polar dissociation of an isolated GaOF molecule to GaF⁺ and O⁻ by electron impact by r2SCAN-D4//ωB97X-D3(BJ) (remark: not checked against measurements) → Eth (thermochemical, 0 K) 11.99 eV
anatase-type TiO2 containing 2 interstitial H and 1 Ti-site Be for every 8 formula units, most stable of the configurations tested, unstressed P1 structure, axes as in ideal anatase with a ≤ b, single-domain constant-strain values at 0 K by PBEsol (remark: the same calculation in r2SCAN+rVV10 missed its lab check) → orientationally averaged static dielectric constant 37.1, static κ along the a axis 37.0, zero-frequency dielectric constant for E ∥ b 50.0, εc(0) 24.3
Li3Zn2Sn4 [No. 194], r²SCAN geometry by r2SCAN + Boltzmann transport with a constant mean free path (remark: not checked against measurements) → transverse orbital magnetoresistance Δρ/ρ at Bλ = 100 T nm (averaged over three axes) 3.6 %, transverse orbital magnetoresistance Δρ/ρ at Bλ = 1000 T nm (averaged over three axes) 64 %, orbital Δρ∥/ρ0 averaged over three axes at Bℓ = 100 T·nm 1.1 %, orbital Δρ∥/ρ0 averaged over three axes at Bℓ = 1000 T·nm 12 %
otherwise H-passivated (110) surface of Si, band of the Si-Si stretch of SiH3 bonded to Si (mixed with the motion of the slab's own bonds; Si-Si stretch of SiH2 bonded to two Si; one mode per cell) at the reacting site before the step Si2H5* → SiH* + SiH4(g) (at two bonded surface atoms (Si-Si2H5 and Si-H)), supercell cross-section 1.3 nm² by r2SCAN+rVV10 → average interatomic distance in the bonds that stretch 2.340 Å, Cartesian harmonic force constant k coupling the two atoms along their bond 9.3 eV/Å²
Zn and Si co-doped wurtzite Al0.67Sc0.33N (2.08% and 2.08% of cation sites, respectively), fully relaxed, single Al30Sc16SiZnN48 SQS by PBEsol → static k value perpendicular to the c-axis at fixed strain 10.05, ε∥(0) for E ∥ c at fixed strain 14.22
Mo at the Σ5 (001) twist grain boundary in fcc Rh, one solute per 0.72 nm² of boundary area by RPBE (remark: the same calculation in r2SCAN missed its lab check) → solute binding energy at the most stable site relative to a substitutional site in bulk Rh, negative if bound -0.15 eV
the Σ33 (118)[1-10] symmetric tilt grain boundary in bcc Ta by PBEsol (remark: not checked against measurements) → separation energy 4.61 J m-2
the gas-phase ligand exchange SiH(CH3)3 + Si2H6 → SiH2(CH3)2 + CH3SiH2SiH3 by PW6B95-D3(BJ)//ωB97X-D3(BJ) (remark: not checked against measurements) → ΔHr(T = 298 K) 4.9 kJ mol⁻¹
β-phase Si3N4 (0001) surface with areal densities of 6.0 NH2/nm² and 6.0 NH/nm², band of the antisymmetric N-H stretch of weakly hydrogen-bonded NH2 bonded to Si (2 modes per cell) at the reacting site after the step N-MoF5* + N2H4 → N-MoF4(NHNH2)* + HF (earlier: MoF6 binds at N-H and loses F as HF; one surface proton had also moved), supercell cross-section 1.5 nm² by rev-vdW-DF2 (remark: the product may have lower forms) → average interatomic distance in the bonds that stretch 1.021 Å
substitutional N at the O site in amorphous InGaZnO4 by DD-PBE0 (remark: a learned potential made the glass; not checked against measurements, and a related check on crystals missed) → standard deviation σ of the site-resolved reaction energies for filling oxygen vacancies of charge 0 from ½N2 to give defects of charge -1 with the Fermi level at the bottom of the conduction band 0.43 eV, standard deviation σ of the site-resolved reaction energies for filling oxygen vacancies of charge +2 from ½N2 to give defects of charge -1 with the Fermi level at the bottom of the conduction band 0.66 eV
polar orthorhombic (Pca21) Hf0.25Zr0.75O2 with uncompensated vacancies on 6.25% of the O sites, stress-free, one quasi-random Zr24Hf8O60 cell, uniform polarization reversal with oxygen crossing the cation planes, through Pbcm by r2SCAN+rVV10 → transition-state cell volume normalised by the number of cation sites 32.27 Å3, computed energy band gap (at the transition state) 1.51 eV
wet-etch step in which aqueous HF2⁻ cleaves the SiC or SiCO model cluster SiF3-CH2SiH3 at the Si-C bond, with 3 extra explicit water molecules and 1 M etchant, via an associative route by PBE0-D3(BJ)/SMD//B3LYP-D4 (remark: this method missed its lab check) → Gibbs free energy of the reactant complex relative to the separated reactants at 25 °C 30.3 kJ mol⁻¹, ΔG_TS1 relative to the sum of the isolated reactants (Si–F bond making, T = 25 °C) 36.9 kJ mol⁻¹, free energy of intermediate 1 (adduct) at 25 °C with respect to the separated reactants 5.9 kJ mol⁻¹, free energy of the second transition state (Si–F bond formation and hydrogen transfer) with respect to the isolated reactants at 25 °C 39.1 kJ mol⁻¹, Gibbs free energy change from the separated reactants to the second intermediate, an adduct, at 25 °C 32.3 kJ mol⁻¹, Gibbs energy of the third transition state relative to the separated reactants (Si-C breaks and 3 H transfers, 25 °C) 110.3 kJ/mol
clean (010) surface of orthorhombic NiSi (Pnma, b < a and b < c), reaction Ru(tmm)(CO)3 → Ru(tmm)(CO)2* + CO* (with further changes of bonds; Ru(tmm)(CO)3 = tricarbonyl(trimethylenemethane)ruthenium), 1.13 nm² supercell, gas pressure 10 Pa by transition-state theory on optB88-vdW//r2SCAN+rVV10 (remark: r2SCAN+rVV10 missed its lab check on sticking probabilities; a lower, reacted state exists; other bonds change too; the adsorbed molecule has a nearly broken bond; the product can fall back, so it assumes a further step that takes 1 s; the slab has a lower form) → base-10 logarithm of the per-site net rate in s⁻¹ at 150 °C, assuming no competing reactions 2.2, base-10 logarithm of the per-site net rate in s⁻¹ at 250 °C, assuming no competing reactions 1.1, base-10 logarithm of the per-site net rate in s⁻¹ at 350 °C, assuming no competing reactions -1.4, base-10 logarithm of the per-site net rate in s⁻¹ at 450 °C, assuming no competing reactions -3.4
subsurface interstitial O under the Al-terminated γ-TiAl(110) surface, indices of the four-atom cell, 1.5 O atoms/nm², most stable site 2.15 to 5 Å deep by RPBE on rescaled rev-vdW-DF2 geometries (remark: the same calculation in rev-vdW-DF2 missed its lab check on pure metals) → O absorption energy relative to H2O(g) − H2(g) (negative if exothermic) -0.56 eV, E − E(O on surface) 0.92 eV
gaseous TeH(OMe), name: hydrido(methoxo)tellurium by ωB97M-V without VV10//ωB97X-D3(BJ) (remark: not checked against measurements) → electronic contribution to the mean static polarizability 8.78 Å3
interstitial hydrogen near the interface between amorphous SiO2 and the underlying amorphous InGaZnO4, on the a-SiO2 side, 0.3 Å from interface 2, bonds: 1 O at charge +1, 1 In and 1 Zn at charge -1 by HSE06 (remark: one site in one model; one charge is only metastable; the H stays a proton, with its electrons on the stack's own atoms; a charge may be bound only by the small cell; its depth differs with its charge; this method missed its lab check; includes rebonding) → vertical charge transition level above the VBM of amorphous InGaZnO4 (charge 0 → +1) 2.45 eV, energy gained by relaxing the defect in charge state +1 from the geometry of charge state 0 0.99 eV, ΔQ = (Σ mi ΔR_i²)^½ between charge states +1 and 0 10.3 amu^½ Å
gaseous ZnMe(dmae), name: (2-dimethylaminoethoxo)(methyl)zinc by ωB97M-V//ωB97X-D3(BJ) (remark: not checked against measurements) → IP_vert 8.72 eV, adiabatic ionization potential with rearrangement of the cation 7.67 eV
TiN (100), bare, full inhibitor layer of butyltrihydroxysilane (bound by Si(nBu)(OH)3 → SiC4H11O3* + ½ H2), 1.78 nm² supercell, coverage of 5.6 molecules/nm² by RPBE//r2SCAN+rVV10 (remark: r2SCAN+rVV10 missed its lab check on layers' densities and losses; its electronic state is in doubt) → average ΔE of reaction per molecule -0.50 eV, reaction energy for re-adsorption of the most weakly bound molecule 1.14 eV
YAG (YAG), Mg incorporated on the Al sublattice, 16a site, 6-fold coordinated by O, average neighbour distance 1.92 Å, at the chemical potentials giving the lowest formation energy, μ_Mg = -4.85 eV and μ_Al = -6.85 eV referenced to the elements by r2SCAN with HSE06 band edges + a polaron self-interaction correction (remark: not checked against measurements) → E_form at the VBM (q = 0) 1.88 eV
gas-phase AsH3⁺ formation via e⁻ + AlCl2(AsH3) → AlCl2 + AsH3⁺ + 2e⁻ by CCSD(T)//ωB97X-D3(BJ) (remark: not checked against measurements) → Eth (thermochemical, 0 K) 10.08 eV
oxygen vacancy near the interface between a HfO2/SiO2 stack and Si0.75Ge0.25(001) strained to the silicon lattice, 1.2 Å into the amorphous SiO2 from interface 1, the upper (001) face of Si0.75Ge0.25 against SiO2, total charge 0, reaction: Si-Si + H2 → Si-H + H-Si by r2SCAN (remark: one path at one site in one model; not checked against measurements) → energy of the initial state with respect to the neutral site plus free H2 -0.26 eV, ΔETS vs. neutral site + H2(g) 1.82 eV, EFS relative to neutral site + H2(g) -1.35 eV
AlO_ads on molybdenum (111) by rev-vdW-DF2 → smallest bond length between Al of the adsorbate and Mo of the surface 2.68 Å, smallest bond length between O of the adsorbate and Mo of the surface 2.08 Å, aluminum–oxygen bond length in the adsorbate 1.83 Å
hydroxylated m-ZrO2(-111) surface (4.5 bridging OH/nm²), reaction O-H* + MoCp2H2 → O-MoH2(C5H5)* + CpH (MoCp2H2 = bis(cyclopentadienyl)dihydridomolybdenum), simulation cell cross-section 1.33 nm² by optB88-vdW//r2SCAN+rVV10 (remark: not checked against measurements) → ΔE_rxn (separated reactants → adsorbed products) -0.13 eV, energy of the separated products relative to the separated reactants -0.04 eV, by-product desorption energy 0.09 eV
otherwise bare Si(001)-2×1 surface with a full top layer of As atoms, reaction As4(g) → As4* (adsorption of a growth species), periodic surface cell, 2.36 nm² by r2SCAN+rVV10 (remark: not checked against measurements) → adsorption energy E(surface + adsorbate) − E(surface) − E(free adsorbate) -0.54 eV
AlH(N(CH3)2)* dissociation to Al(N(CH3)2)* and H* on the W(110) surface by rev-vdW-DF2 (remark: this method puts whole depositions too far uphill) → reaction energy at infinite separation of the adsorbed species -0.18 eV
hexagonal close-packed titanium, O diffusing interstitially, path: the lowest for long-range travel by RPBE (remark: the same calculation in PBEsol missed its lab check) → migration volume (positive if pressure raises the barrier) 6.0 Å3, dE_m/dε for in-plane biaxial strain, (001) plane (ε > 0 in tension) -58 meV/%, min. dE_m/dε over orientations (uniaxial stress ∥ [100], tensile ε > 0) -27 meV/%, largest (most positive) strain coefficient of the migration energy among orientations, under uniaxial tension along [100] -13 meV/%
boron nitride [No. 216], Tl substituting for B at an intrinsic stacking fault (ISF) on (111), q = 0 by PBEsol on r2SCAN geometries (remark: not checked against measurements) → E_seg at the site nearest the fault plane, negative for binding -0.514 eV
Ru(0001) (clean surface), Cl atom (bonded to Zr, and to 2 Ru of the surface; one of 2 alike) of intact adsorbed ZrCl4, surface coverage 0.99 nm⁻² by r2SCAN+rVV10 → interatomic distance between bonded Cl and Zr atoms 2.57 Å, minimum adsorbate–substrate bond length d(Cl–Ru) 2.61 Å, longest adsorbate–surface Cl–Ru bond 2.62 Å, z − z(top heavy atom of the adsorbate-free surface) 2.3 Å
delta-Ni2Al3 [P-3m1] by RPBE + Boltzmann transport (remark: the same calculation in r2SCAN missed its lab check) → electron mean free path λ along a at 295 K, from the ρλ product and the phonon-limited resistivity 23.7 nm, electron mean free path λ along c at 295 K, from the ρλ product and the phonon-limited resistivity 26.5 nm, a-axis electron mean free path at 295 K (current-weighted average) 25.7 nm, current-weighted average electronic mean free path in the c direction at 295 K 29.3 nm
hcp cobalt, C interstitial defect, at the global minimum of its migration energy profile by RPBE (remark: this method missed its lab check) → Ω_rel 7.1 Å3
Ce-substituted Pbca ZrO2 (antipolar orthorhombic), Ce/(all cations) = 37.5%, fully relaxed, single Zr20Ce12O64 SQS by r2SCAN+rVV10 (remark: the antipolar phase is strongly distorted) → Ce effective coordination number 7.2, average bond length of Ce 2.301 Å, Zr effective coordination number 6.7, average bond length of Zr 2.161 Å, O effective coordination number 3.4, average bond length of O 2.203 Å
amorphous In-Ga-Zn-O (In:Ga:Zn = 3:2:1), O atom (bonded to 1 In, 1 Ga and 1 Zn; 3.77 Å from the defect) at an O vacancy holding one H (charge +1; as H on metal; the missing O was bonded to 2 In and 1 Zn; nearest metals In at 1.9 Å, Zn at 2.3 Å, In at 2.6 Å, Ga at 2.9 Å and Ga at 3.3 Å) by r2SCAN (remark: such values missed their lab check; a learned potential made the glass; includes a lasting rearrangement of the glass) → ¹⁷O quadrupolar coupling constant C_Q -3.63 MHz, ηQ 0.61